Simulation summary

SrCa2Zn3 in P4/mmm, (101) surface, 10.5 Å film | r2SCAN+rVV10 | work function Φ 2.99 eV
NbRhCuIn in F-43m, (110) surface, 6.7 Å film | DFT (r2SCAN) | work function Φ 4.45 eV
Pb2AlTi5 in I4/mcm, tetragonal, (101)-oriented surface, 9.3 Å thin film | DFT (r2SCAN) | work function Φ 3.87 eV
AlPd2 in I4/mmm, tetragonal, (101)-oriented surface, 14.1 Å thin film | DFT (LDA) | work function Φ 4.76 eV
W3Ta2S8Se2 in Cm, monoclinic, two-dimensional crystal, 2 layers thick | rVV10 | work function Φ 5.62 eV
Ni2SeTe2 in P-1, triclinic, (100)-oriented surface, 10.9 Å thin film | HSEsol | work function Φ 5.09 eV
AlRu2Si in P4/mmm, tetragonal, (110)-oriented surface, 8.3 Å thin film | DFT (LDA) | work function Φ 5.15 eV
Ag2Pd5Zr in I4/mmm, tetragonal, (100)-oriented surface, 8.1 Å thin film | DFT (PBEsol) | work function Φ 4.66 eV
WTiO3 in C2/m, monoclinic, (100)-oriented surface, 20.8 Å thin film | DFT (r2SCAN) | work function Φ 4.06 eV
Sc5MnCu4 in P4/mmm, (110) surface, 9.0 Å film | HISS | work function Φ 3.68 eV
La2Sb in P4/nmm, tetragonal, (100)-oriented surface, 9.2 Å thin film | r2SCAN+SOC | work function Φ 2.87 eV
Sn5Se5S in C2/m, (100) surface, 18.3 Å film | hybrid DFT (HSE06) | work function Φ 5.24 eV
RuTa in Cmmm, orthorhombic, (010)-oriented surface, 10.1 Å thin film | v2-sregTM | work function Φ 4.17 eV
η-Ti3N2 in R-3m, (11-20) surface, 6.0 Å film | DFT (LDA) | work function Φ 3.17 eV
BiInTi4N2 in P-6m2, hexagonal, (11-20)-oriented surface, 4.8 Å thin film | DFT (r2SCAN) | work function Φ 3.80 eV
HgSr2Ge in Fm-3m, cubic, (110)-oriented surface, 8.2 Å thin film | DFT (r2SCAN) (remark: doubtful) | work function Φ 3.07 eV
CoNb5 in Cmmm, orthorhombic, (010)-oriented surface, 13.3 Å thin film | DFT (LDA) | work function Φ 4.27 eV
AuAg4In in C2/m, (100) surface, 4.3 Å film | hybrid DFT (HSE06) (remark: doubtful: the k-mesh, or the interpolation on it, may be too coarse) | work function Φ 4.00 eV
Ni2RhNb in Pmmn, orthorhombic, (001)-oriented surface, 9.2 Å thin film | DFT (r2SCAN) | work function Φ 4.57 eV
W8Nb, film with its surfaces parallel to the (100) planes, with a thickness of about 10 Å | DFT (r2SCAN) | work function Φ 4.37 eV
TaCoCuAl in F-43m, (110) surface, 8.4 Å film | HISS+SOC | work function Φ 4.69 eV
Sn2AuPdSr in P4/nmm, tetragonal, (100)-oriented surface, 9.3 Å thin film | rMS-RPBEl | work function Φ 3.79 eV
InAg2Sr2 in C2/c, monoclinic, (010)-oriented surface, 12.2 Å thin film | DFT (LDA) | work function Φ 2.41 eV
Ni8PtCo2 in C2/m, monoclinic, (100)-oriented surface, 12.3 Å thin film | BEEF-vdW | work function Φ 4.66 eV